Computed values

r2SCAN meta-GGA predicts that perovskite ScLaO3 has a formation enthalpy of -3.83 eV per atom. optB86b-vdW gives monoclinic Tl2Se3 (P21/c, #14) a formation enthalpy of -0.14 eV per atom. r²SCAN+rVV10 predicts that trigonal Zr2HfSe6 (P-3m1, #164) has a formation enthalpy of -1.56 eV per atom. r²SCAN+rVV10 predicts that monoclinic AsTeSe3 (P21/m, #11) has a formation enthalpy of 0.01 eV per atom. r2SCAN meta-GGA predicts that orthorhombic CuRhZr (Cmcm, #63) has a formation enthalpy of -0.58 eV per atom. HSE06 hybrid DFT gives tetragonal SnHgK2Se4 (I-42m, #121) a formation enthalpy of -0.83 eV per atom. r²SCAN+rVV10 predicts that rhombohedral Sc3Te4 (R3m, #160) has a formation enthalpy of -1.37 eV per atom. r²SCAN+rVV10 gives rhombohedral Al3Fe7 (R-3m, #166) a formation enthalpy of -0.14 eV per atom. r²SCAN+rVV10 gives cubic Y4SbTe3 (Pm-3m, #221) a formation enthalpy of -1.54 eV per atom. r2SCAN meta-GGA predicts that Pd7Au (Fm-3m) has a formation enthalpy of -0.02 eV per atom. r²SCAN+rVV10 predicts that orthorhombic Tl2S5 (P212121, #19) has a formation enthalpy of -0.20 eV per atom. HSE06 hybrid DFT gives Cu2ZnSiTe2Se2 (C2) a formation enthalpy of -0.41 eV per atom. r2SCAN meta-GGA gives monoclinic AlAgSeS (Cc, #9) a formation enthalpy of -0.82 eV per atom. r2SCAN meta-GGA gives tetragonal Ni2LaGe2 (I4/mmm, #139) a formation enthalpy of -0.70 eV per atom. r2SCAN meta-GGA gives hexagonal AgV2N (P63/mmc, #194) a formation enthalpy of -0.59 eV per atom. r2SCAN meta-GGA gives hexagonal Ti4SiN3 (P63/mmc, #194) a formation enthalpy of -1.62 eV per atom.